{"formula": "tetragonal Fe7Ga", "sg": "#123", "xc": "r²SCAN", "volume [Å³ per atom]": 11.9}
{"formula": "rhombohedral In6TeO12", "sg": "#148", "xc": "r²SCAN", "volume [Å³ per atom]": 12.3}